[r2SCAN meta-GGA] Ag2SnSe2 [R-3m]: modulus of rigidity (G) = 14.6 GPa, Young's modulus = 40.5 GPa, Poisson's ratio (μ) = 0.39, ρ_calc = 7.15 g/cc, bulk modulus of elasticity = 60.2 GPa, universal elastic anisotropy (AU) = 14